DFT results

r2SCAN run on Pd8AlSi2 [C2/m] finished: elastic constant (C44) = 61.7 GPa, elastic constant (C55) = 32.0 GPa, elastic constant (C66) = 57.1 GPa, elastic constant (C15) = -18.3 GPa, elastic constant (C25) = 10.1 GPa, elastic constant (C35) = -0.5 GPa